MgCd3Se2Te2 in P3m1, no. 156, neutral Te vacancy (site 3 of 4), 48-atom cell, from the pure elements
functional: HSE06
remark: doubtful: it includes the strain energy of another functional's geometry
defect formation energy: 3.69 eV